Calculations on gas-phase dissociative attachment (e + BH2(CO) → CO + BH2⁻) with CCSD(T)//ωB97X-D3(BJ) (remark: not checked against measurements; a ground state's spin is unsure) yield a thermochemical onset at 0 K of 1.83 eV.

Calculations on the CH2CHCHCH2 + O → CH2CHCHCH + OH reaction with all species adsorbed on Ru(10-15) with harmonic transition-state theory on rev-vdW-DF2 (remark: this method missed its lab check on barriers) yield a log10(k_f/s⁻¹) at 200 °C, per site at unit coverages of -5.2, a log10(k_f/s⁻¹) at 300 °C, per site at unit coverages of -2.0, a log10(k_f/s⁻¹) at 400 °C, per site at unit coverages of 0.1 and a log10 of the reverse rate constant in s⁻¹ at 300 °C, per site at unit coverages of 2.8.

Calculations on an O atom (neighbours Zn at 1.95 Å (which has 4 O), Zn at 1.98 Å (4 O), In at 2.19 Å (6 O), Zn at 2.30 Å (4 O); 2.65 Å from the defect) at interstitial H (charge -1; as H on metal; nearest metals Zn at 1.6 Å, Zn at 1.8 Å, Zn at 1.8 Å, Zn at 2.5 Å and Zn at 3.3 Å) in amorphous ternary oxide containing indium and zinc in a mole ratio of 1 to 3 with r2SCAN ΔSCF (remark: not checked against measurements; a learned potential made the glass; usually not the lowest form at this charge; without the cell's charged background, about 0.2 eV higher per unit of positive charge) yield an O 1s XPS binding energy shift vs. the mean over O atoms in the defect-free film of -0.73 eV.

With HSE06 + Boltzmann transport with a constant mean free path, we obtain for Nb2Se (No. 12) (structure optimized with r2SCAN, axes chosen so that a > c > b) (remark: not checked against measurements) an orbital magnetoresistance with the field perpendicular to the current (three-axis average, field × mean free path = 100 T nm) of 3.4 %, an orbital magnetoresistance with the field perpendicular to the current (three-axis average, field × mean free path = 1000 T nm) of 91 %, a longitudinal Lorentz-force magnetoresistance Δρ/ρ_0 (three-axis mean, B × mean free path = 100 T nm) of 1.7 % and a longitudinal Lorentz-force magnetoresistance Δρ/ρ_0 (three-axis mean, B × mean free path = 1000 T nm) of 44 %.

Calculations on a Ge_2Si≡Ge• centre near the interface of SiO2 on relaxed Si0.25Ge0.75(001) (0.5 Å into the Si0.25Ge0.75 from interface 2, total charge +1, reaction: Ge-H + H on an anion → bare Ge + H2) with r²SCAN (remark: one path at one site in one model; only H's modes are counted; the same calculation in HSE06 missed its lab check) yield a ZPE correction to E_a,fwd with ordinary hydrogen (protium) of -0.115 eV, a forward-barrier shift from zero-point motion with deuterium of -0.081 eV, a ZPE correction to the reverse activation energy (H) of 0.049 eV, a ΔZPE of the reverse barrier with deuterium of 0.035 eV, a ΔE_ZPE (reaction, H) of -0.164 eV and a difference in zero-point energy between products and reactants, with deuterium of -0.116 eV.

With LAK on r2SCAN geometries, we obtain for an In atom (neighbours O at 2.00, 2.13, 2.25 and 2.32 Å; H at 1.80 and 2.36 Å; nearest metal Zn at 2.96 Å; 1.8 Å from the defect) at an O vacancy holding two H (charge 0; as two H on metals; the missing O was bonded to 4 In; nearest metals In at 2.1 Å, In at 2.2 Å, In at 2.2 Å, In at 2.3 Å and Zn at 3.5 Å) in amorphous ternary oxide containing indium and zinc in a mole ratio of 1 to 1 (remark: such values missed their lab check, which had only other elements; a learned potential made the glass) a C_Q(¹¹⁵In) of -393 MHz and an electric-field-gradient (EFG) asymmetry η of 0.37.

With HSE06 on r2SCAN geometries, we obtain for an O atom (bonded to 1 Ga and 2 Zn; 3.78 Å from the defect) at an O vacancy holding two H (charge +2; as one H on metal and a hydroxyl; the missing O was bonded to 3 In; nearest metals In at 2.0 Å, In at 2.1 Å, In at 2.3 Å, Zn at 3.1 Å and In at 3.2 Å) in am-InGaZnO4 (remark: such values missed their lab check; a learned potential made the glass) a C_Q(¹⁷O) of 4.79 MHz.

With PBEsol ΔSCF on r2SCAN+rVV10 geometries, we obtain for a Si atom (bonded to N and 3 C; one of 2 alike) of intact adsorbed SiMe3(NHSiMe3) on TiSi2(001) (Strukturbericht C54, clean surface) (θ = 0.64 nm⁻²) (remark: not checked against measurements; the thin slab distorts; the surface is metastable, as it has a lower form; a bond of the surface opens; the hole is probably overscreened in this small cell) a core-level Si 2p3/2 binding-energy shift (relative to Si bonded to N and 3 C in gaseous SiMe3(NHSiMe3), after adding the adsorbate-free surface's work function) of -0.45 eV.

With r2SCAN+rVV10, we obtain for the reaction Y* + 3 F* + H2(g) → Y vacancy + YHF2(g) + HF(g) at a top Y atom (originally bonded to 8 F) on YF3(010) (1.66 nm² cell) (remark: this method missed its lab check on which materials etch) a ΔE_rxn per atom removed (overall reaction) of 8.97 eV.

Calculations on H abstraction from adsorbed cyclo[CH2CH2CH2CH2CH2] giving adsorbed cyclo[CH2CH2CH2CH2CH] and adsorbed H on Al-terminated θ-CuAl2(001) with optB88-vdW//rev-vdW-DF2 (remark: the same calculation in rev-vdW-DF2 missed its lab check) yield an activation energy from the adsorbed reactant of 1.34 eV and a transition-state energy referenced to the vapour-phase reactant of 0.87 eV.

Calculations on COF2 adsorbed on the clean Cu(111) surface (1.14 intact molecules per nm²) with vdW-DF2 (remark: the same calculation in r2SCAN+rVV10 missed its lab check) yield a ΔE_ads (negative means binding) of -0.18 eV.

Calculations on gaseous Al(SiMe3)Cl (name: chloro(trimethylsilyl)aluminium) with PBE0-D3(BJ)//ωB97X-D3(BJ) (remark: not checked against measurements) yield an IE_v of 7.00 eV, an ionization energy (adiabatic, cation rearranged) of 6.10 eV, an EA_vert of 0.96 eV, an electron affinity (adiabatic) of 1.41 eV and a VDE of the anion of 1.75 eV.